Calculated properties

an O vacancy near the interface between monoclinic ZrO2(001) and amorphous SiO2, ZrO2 on top (depth 0.8 Å into m-ZrO2 measured from interface 2, 2 Zr neighbours) was studied in HSE06 (remark: one site in one model; this method missed its lab check; includes rebonding), where its optical charge-transition level (+1 → 0) above EV of m-ZrO2 equals 5.32 eV, its reorganization energy in the final charge state, q = +1 → 0 equals 0.94 eV, its optical charge-transition level (0 → +1) above EV of m-ZrO2 equals 3.01 eV, its reorganization energy in the final charge state, q = 0 → +1 equals 1.37 eV and its ΔQ = (Σ mi ΔR_i²)^½ between charge states +1 and 0 equals 5.2 amu^½ Å.